{"compound": "Rh4Zn3Sn", "space_group": "I4/mmm", "method": "DFT (r2SCAN)", "formation energy [eV per atom]": -0.53}
{"compound": "KMg4PAs2", "space_group": "P4/mmm", "system": "external pressure of 1 GPa", "method": "GLLB-SC", "reciprocal of the direction-averaged inverse hole effective mass [m₀]": 0.684}
{"compound": "selenium disulfide (SeS2)", "space_group": "P-3m1", "method": "rev-vdW-DF2", "calculated minimum direct band gap [eV]": 0.747}
{"compound": "HfS2Br2", "space_group": "C2/m", "system": "(001)-plane biaxial strain: +4.5%", "method": "PET-OMat-S+D3(BJ) (machine-learned potential)", "mean atomic volume [Å3/atom]": 27.1}
{"compound": "Mo3VSe3Te5", "space_group": "P3m1", "system": "at 3 GPa", "method": "r2SCAN+rVV10", "mean atomic volume [Å3/atom]": 22.4}
{"compound": "BaCo2Si", "space_group": "P63/mmc", "system": "(0001)-plane biaxial strain: -3.6%", "method": "PBEsol+DMFT", "largest persistent d-electron local moment in the paramagnet [μB]": 0.344, "highest instantaneous on-site magnetic moment of the d electrons [μB]": 1.369, "quasiparticle mass enhancement": 1.580}
{"compound": "NiZnAs", "space_group": "F-43m", "method": "DFT (PBEsol)", "formation energy [eV per atom]": -0.25}
{"compound": "ordered MgHf0.5Zr0.5CoGa", "space_group": "P-4m2", "system": "lattice fixed to that of Mg2HfZrRh2Ga2", "method": "PBEsol+DMFT", "largest persistent d-electron local moment in the paramagnet [μB]": 0.873, "highest instantaneous on-site magnetic moment of the d electrons [μB]": 1.595, "quasiparticle mass enhancement": 2.431}
{"compound": "Ti10B5CSi4", "space_group": "Pm", "system": "+0.5% uniaxial strain along [100]", "method": "hybrid DFT (HSE06)", "N(E) within ~0.4 eV of EF [states/eV per atom]": 0.328}
{"compound": "Sc2InS", "space_group": "P63/mmc", "method": "DFT (PBEsol)", "c33 [GPa]": 146.6, "c44 [GPa]": 63.86, "Poisson's ratio (Voigt–Reuss–Hill average)": 0.249, "longitudinal sound velocity vl (polycrystalline) [km s⁻¹]": 5.559, "transverse sound velocity vt of the polycrystalline aggregate [km s⁻¹]": 3.216, "Debye temperature from elastic constants [K]": 389.5}
{"compound": "ordered Cd0.5Zn0.5Se0.75Te0.25", "space_group": "C2", "system": "(001)-plane biaxial strain: -0.5%", "method": "hybrid DFT (HSE06)", "calculated minimum direct band gap [eV]": 1.743, "energy relative to the unstrained structure [meV per atom]": 0.426, "mean in-plane stress σ∥ (positive = tensile) [GPa]": -0.374}
{"compound": "Hf2PdPtGe2", "space_group": "Pmc21", "system": "lattice fixed to that of Nb2PdPtGe2", "method": "hybrid DFT (HSE06)", "calculated bandgap energy [eV]": 0.00}